| Formula | Space group | Case | Functional | Result |
|---|---|---|---|---|
| AlInPAs | R3m, #160 | -0.8% (11-20) biaxial strain | GFN1-xTB (tight binding) | energy relative to the unstrained structure -0.534 meV per atom; mean in-plane stress σ_∥ (positive = tensile) 0.281 GPa |
| monoclinic WO3 | P2_1/c, #14 | +4.5% (001) biaxial strain | PBE | energy relative to the unstrained structure 14.35 meV per atom; mean in-plane stress σ_∥ (positive = tensile) 4.575 GPa |
| As2Se3 | C2/m | -2% biaxial strain in the (100) plane | PET-OMat-S+D3(BJ) (machine-learned potential) | energy relative to the unstrained structure 5.371 meV per atom; mean in-plane stress σ_∥ (positive = tensile) -1.878 GPa |
| TiSnS4 | Imma, #74 | -3% (001) biaxial strain | PET-OMAD-S (machine-learned potential) | energy relative to the unstrained structure 10.22 meV per atom; mean in-plane stress σ_∥ (positive = tensile) -2.798 GPa |
| AuAg3In3Ga | Amm2, #38 | -2% (010) biaxial strain | PET-OMat-S (machine-learned potential) | energy relative to the unstrained structure 4.162 meV per atom; mean in-plane stress σ_∥ (positive = tensile) -1.586 GPa |
| theta-Al2O3 | C2/m | -4.5% biaxial strain in the (001) plane | r2SCAN | energy relative to the unstrained structure 47.12 meV per atom; mean in-plane stress σ_∥ (positive = tensile) -15.46 GPa |
| GeS | - | two-dimensional structure, -0.75% uniaxial strain along the shortest lattice vector | PBE | energy relative to the unstrained structure 0.076 meV per atom; in-plane uniaxial stress (+ tensile, − compressive) -0.115 N/m |
| CdZn3S4 | P3m1 | +1.5% biaxial strain in the (10-10) plane, other dimensions held | Stillinger-Weber (force field) | energy relative to the unstrained structure 5.065 meV per atom; mean in-plane stress σ_∥ (positive = tensile) 2.458 GPa |